First-principles data

Calculations on (O2)NbF6 [Immm] with r2SCAN+rVV10 yield a magnetic moment of 0.00 μ_B/atom.
With r2SCAN, we obtain for W2ZrN4 [Pbcn] (temperature: 300) a κL along the highest-κ direction at 300 K (r2SCAN, BTE) of 37.09 W/mK, an isotopically pure average lattice thermal conductivity at 300 K (r2SCAN, BTE) of 29.03 W/mK, a four-phonon scattering rate of heat-carrying phonons normalized to their total rate at 300 K (Boltzmann equation, r2SCAN functional) of 4.1 %, a thermal-conductivity-weighted median phonon mean free path at 300 K from r2SCAN BTE calculations of 68.7 nm, an aa component of the lattice thermal conductivity tensor at 300 K (BTE with r2SCAN force constants) of 10.12 W/mK and a BTE-calculated b-direction phonon thermal conductivity κph at 300 K in r2SCAN of 31.01 W/mK.
With r2SCAN, harmonic, we obtain for LiBaF3 [Pm-3m] a lowest Γ-point optical phonon frequency (r2SCAN, negative if imaginary) of 138 cm-1, a maximum Γ-point phonon frequency ω_max (r²SCAN, no non-analytic term correction) of 379 cm-1, a r2SCAN frequency of the softest cell-doubling mode (imaginary shown as negative) of 72 cm-1, a most negative vibrational frequency with the r2SCAN meta-GGA (0 if all frequencies are real) of 0 cm-1, a maximum phonon frequency (r2SCAN) of 501 cm-1 and an average phonon frequency (r2SCAN) of 245 cm-1.
With r2SCAN, we obtain for SiC2 (silicon dicarbide) [R-3m] a bulk elastic modulus of 71 GPa.